Computed values

When Co(C5H5)(CO)2 adsorbed on the clean Cu(100) surface (0.99 intact molecules per nm²) is calculated with vdW-DF2 (remark: partly dissociated, with a bond stretched by over 18%), the closest bonding distance of adsorbate Co to surface Cu is 2.51 Å.